## Ti6Ir7Al16 (space group Fm-3m), Zr substituting for Ti, 1 in 6
DFT (PBE) results
substitution energy: -0.49 eV

## rock-salt aluminum arsenide (001) (space group Fm-3m, #225), film thickness 10.5 Å
DFT (PBEsol) results
surface energy per unit area: 0.47 J m⁻²

## SnGe2SiO8 (space group P2)
LAK results
remark: doubtful: it includes the strain energy of another functional's geometry
E_form: -2.05 eV atom⁻¹

## H2FeO2 (space group P-3m1, #164), freestanding sheet, 5 monolayers
rev-vdW-DF2 results
highest spin magnetic moment among all atomic sites: 3.610 μB

## GdBi2O4I (space group P4/mmm), Cd substituting for Gd, 1 in 4
DFT (PBEsol) results
unit cell dimension a: 3.910 Å
unit-cell parameter c: 9.542 Å
average nearest-neighbor distance at the 8-coordinate dopant site: 2.426 Å
volume change per atom: -0.006 %

## germanium carbide (GeC) (space group P-6m2, #187), freestanding sheet, 2 monolayers
rSCAN results
remark: doubtful
CBM depth below vacuum: 2.91 eV

## TiPtSi (010) (space group Pnma, #62), film thickness 7.6 Å
DFT (PBEsol) results
E_vac − E_F: 4.72 eV

## BiSbSeTe2 (space group Pm), sheet, 2 layers
PBE+D3(BJ) results
computed E_gap: 0.44 eV

## Sn4In3SbSe10 (space group Pm)
revPBE results
remark: doubtful: it includes the strain energy of another functional's geometry
enthalpy of mixing ΔH_mix from the Cm end members Sn2Sb2Se5 and Sn2In2Se5: 2.277 meV/atom

## alpha-PbO2-type germanium dioxide (100), film thickness 4.3 Å
DFT (PBEsol) results
surface energy per unit area: 1.49 J m⁻²

## MgSnSTe (space group R3m, #160)
HSE06@PBE results
computed smallest direct gap: 1.243 eV

## Sr2HfRuO6 (100) (space group I4/m, #87), film thickness 8.4 Å
PW91 results
net magnetization: 0.20 μB per atom

## IrWO5 (space group Amm2), Nb substituting for W, 1 in 4
DFT (PBE) results
unit cell dimension a: 3.789 Å
length of lattice vector b: 3.949 Å
unit-cell parameter c: 12.53 Å
average nearest-neighbor distance at the 6-coordinate dopant site: 1.996 Å
volume change per atom: 0.667 %

## Ga2AlAs3, (11-20)-oriented film, around 8 Å thick, {110} surface in the parent cubic setting, substitutional N on the outermost As sites
DFT (PBEsol) results
E_vac − E_F: 4.70 eV

## CoAg2Al5 (space group P-3m1, #164), Al-site Zn (Zn_Al) (next to 3 Ag and 9 Al), substitution level 1/20
DFT (PBE) results
substitution energy: 0.10 eV

## In2SeS (space group R3m, #160), freestanding sheet, 4 monolayers
PBE+D3(BJ) results
remark: doubtful
CBM depth below vacuum: 4.53 eV